Computed values

Within GGA-PBEsol, the (010) Y6N5F surface (space group No. 12) (10.3 Å film) is found to have a surface energy of 2.69 J/m^2.

Within r²SCAN, the (0001) Mg3YSc3 surface (space group No. 176) (7.8 Å film) is found to have a surface energy of 1.08 J/m^2.

the (101) Hf4CuP surface (space group No. 124) (6.0 Å film) was studied in r²SCAN+SOC (remark: doubtful: it includes the strain energy of another functional's geometry), where its surface energy equals 2.00 J/m^2.

the (100) sodium copper trifluoride surface (space group No. 62) (8.3 Å film) was studied in HSE, where its surface energy equals 0.28 J/m^2.

Within HSE, the (11-20) Zr2Ni3CuGa2 surface (space group No. 156) (6.1 Å film) (remark: doubtful: it includes the strain energy of another functional's geometry) is found to have a surface energy of 2.03 J/m^2.

The (101) surface of HfSb2 (space group I4/mcm) (4.5 Å film) was studied in HSE (remark: doubtful: it includes the strain energy of another functional's geometry), where its surface energy equals 0.98 J/m^2.

the (10-10) Hf3Pt2NiAl3 surface (space group No. 189) (12.2 Å film) was studied in MACE-MPA-0 (machine-learned potential), where its surface energy equals 1.88 J/m^2.

The (001) surface of Pt4Sn (space group Imma) (22.0 Å film) was studied in HSE (remark: doubtful: it includes the strain energy of another functional's geometry), where its surface energy equals 1.70 J/m^2.

Within GGA-PBEsol, the (11-20) NiAgAl3 surface (space group No. 160) (8.5 Å film) is found to have a surface energy of 1.28 J/m^2.

The (010) surface of PtPd5Cu6 (space group Cmmm) (18.9 Å film) was studied in GGA-PBEsol, where its surface energy equals 1.78 J/m^2.

the (100) BaGaAlTe4 surface (space group No. 125) (12.6 Å film) was studied in GGA-PBEsol, where its surface energy equals 0.23 J/m^2.

The (110) surface of CuAsO4 (space group I41md) (9.0 Å film) was studied in r²SCAN, where its surface energy equals 0.49 J/m^2.

Within GGA-PBEsol, the (0001) surface of PdCu3Ga3 (space group P63/m) (10.4 Å film) is found to have a surface energy of 1.14 J/m^2.

Within GGA-PBEsol, the (100) AuSn5Sb4 surface (space group No. 139) (6.4 Å film) is found to have a surface energy of 0.55 J/m^2.

Within GGA-PBEsol, the (110) surface of RaO (space group Fm-3m) (22.1 Å film) is found to have a surface energy of 0.67 J/m^2.

Within HSE, the (11-20) ordered SnS0.2Te0.8 surface (space group No. 166) (4.4 Å film) (remark: doubtful: it includes the strain energy of another functional's geometry) is found to have a surface energy of 0.11 J/m^2.

Within PET-OMat-S (machine-learned potential), the (010) Lu2ZrO5 surface (space group No. 63) (10.9 Å film) is found to have a surface energy of 1.17 J/m^2.

Within MACE-MPA-0+D3(BJ) (machine-learned potential), the (010) Sr2PbSnO6 surface (space group No. 14) (5.9 Å film) is found to have a surface energy of 1.15 J/m^2.

Within PET-MAD-S 1.6 (machine-learned potential), the (110) surface of WPt4 (space group I4/m) (13.2 Å film) is found to have a surface energy of 2.35 J/m^2.

The (10-11) surface of Sc3Zr2N4 (space group R-3m) (11.0 Å film) was studied in SevenNet-l3i5 (machine-learned potential), where its surface energy equals 1.78 J/m^2.

Within r²SCAN+rVV10, the (010) Pb3CdSeTe3 surface (space group No. 38) (22.0 Å film) (remark: doubtful: the cell's symmetry or starting geometry may have kept it from a lower structure) is found to have a surface energy of 0.56 J/m^2.

the (010) CaBi2O4 surface (space group No. 43) (8.9 Å film) was studied in HISS+SOC (remark: doubtful: it includes the strain energy of another functional's geometry), where its surface energy equals 0.26 J/m^2.

Within MACE-MPA-0 (machine-learned potential), the (110) surface of MoPt (space group Pmma) (8.1 Å film) is found to have a surface energy of 2.52 J/m^2.

the (110) Nb5Mo4Co surface (space group No. 123) (4.5 Å film) was studied in PET-OMat-S (machine-learned potential), where its surface energy equals 2.31 J/m^2.

The (11-20) surface of La2PtPd (space group R-3m) (4.2 Å film) was studied in HSE (remark: doubtful: it includes the strain energy of another functional's geometry), where its surface energy equals 0.90 J/m^2.

the (010) orthorhombic AGS surface (7.9 Å film) was studied in HSE, where its surface energy equals 0.36 J/m^2.

Within GGA-PBEsol, the (100) surface of Fe5Ga (space group C2/m) (10.4 Å film) is found to have a surface energy of 2.81 J/m^2.

the (110) Pt3Pd2 surface (space group No. 139) (3.9 Å film) was studied in rev-vdW-DF2 (remark: doubtful: it includes the strain energy of another functional's geometry), where its surface energy equals 2.14 J/m^2.

Within HSE, the (100) Hf2TiCrN4 surface (space group No. 119) (8.8 Å film) (remark: doubtful: it includes the strain energy of another functional's geometry) is found to have a surface energy of 1.07 J/m^2.

the (100) NbNiAs surface (space group No. 62) (12.5 Å film) was studied in HSE (remark: doubtful: it includes the strain energy of another functional's geometry), where its surface energy equals 2.50 J/m^2.

the (001) CrPdAs surface (space group No. 62) (7.5 Å film) was studied in HSE (remark: doubtful: it includes the strain energy of another functional's geometry), where its surface energy equals 1.20 J/m^2.

Within SevenNet-l3i5 (machine-learned potential), the (111) Pd2Ni6N surface (space group No. 225) (16.9 Å film) is found to have a surface energy of 1.58 J/m^2.